Computed values

Formula & Space group & System & Functional & Substitutional energy [eV] \\
\hline
ordered Cd$_{0.75}$Hg$_{0.25}$Se & P3m1 & cadmium-site gallium (site 1 of 3), 1 in 12 & PET-MAD-S 1.6 (machine-learned potential) & 0.28 \\